First-principles data

| Compound | System | Functional | Remark | Result |
|---|---|---|---|---|
| amorphous Ga-Zn-O with Ga:Zn = 1:5 | O atom (neighbours Ga at 1.77 Å (which has 3 O), Zn at 1.96 Å (4 O), Zn at 2.02 Å (4 O); 1.86 Å from the defect) at an O vacancy (charge +2; the missing O was bonded to 1 Ga and 2 Zn; nearest metals Zn at 2.0 Å, Ga at 2.0 Å, Zn at 2.5 Å, Zn at 3.2 Å and Ga at 3.2 Å), 1 eV broadening, energy scale calibrated to ZnO's measured peak | r2SCAN with half a core hole | such values missed their lab check; a learned potential made the glass | position of the 5th of 5 absorption peaks at the O K edge 546.0 eV |
| amorphous In-Zn oxide (In:Zn = 1:2) | O atom (neighbours In at 2.04 Å (which has 5 O), Zn at 2.06 Å (5 O), Zn at 2.12 Å (4 O), In at 2.13 Å (5 O)), defect-free, quenched sample 2, 1 eV broadening, energy scale calibrated to ZnO's measured peak | r2SCAN with a full core hole | such values missed their lab check; a learned potential made the glass | position of the 5th of 5 absorption peaks at the O K edge 545.9 eV |
| amorphous In-Zn-O with In:Zn = 5:1 | O atom (neighbours Zn at 2.11 Å (which has 5 O), Zn at 2.16 Å (4 O), In at 2.17 Å (5 O), In at 2.18 Å (3 O); 2.62 Å from the defect) at an O vacancy (charge 0; the missing O was bonded to 2 In and 1 Zn; nearest metals In at 1.2 Å, In at 2.1 Å, Zn at 2.2 Å, Zn at 3.1 Å and In at 3.4 Å), 1 eV broadening, energy scale calibrated to ZnO's measured peak | r2SCAN with half a core hole | such values missed their lab check; a learned potential made the glass | position of the 5th of 5 absorption peaks at the O K edge 544.7 eV |
| low-density a-InGaZnO₄ (ρ = 5.53 g/cm³) | O atom (neighbours Zn at 1.91 Å (which has 4 O), In at 2.05 Å (4 O), In at 2.25 Å (6 O), In at 2.52 Å (6 O)), defect-free, quenched sample 6, 1 eV broadening, energy scale calibrated to ZnO's measured peak | r2SCAN with half a core hole | such values missed their lab check; a learned potential made the glass | position of the 5th of 5 absorption peaks at the O K edge 543.9 eV |
| amorphous In-Ga-O with In:Ga = 1:2 | O atom (neighbours Ga at 1.82 Å (which has 4 O), In at 2.21 Å (7 O), In at 2.22 Å (5 O); 2.97 Å from the defect) at an O vacancy (charge 0; the missing O was bonded to 1 In and 2 Ga; nearest metals In at 1.7 Å, Ga at 1.8 Å, Ga at 2.8 Å, Ga at 3.1 Å and In at 3.3 Å), 1 eV broadening, energy scale calibrated to ZnO's measured peak | r2SCAN with half a core hole | such values missed their lab check; a learned potential made the glass; includes a lasting rearrangement of the glass | position of the 5th of 6 absorption peaks at the O K edge 543.0 eV; position of the 6th of 6 absorption peaks at the O K edge 545.3 eV |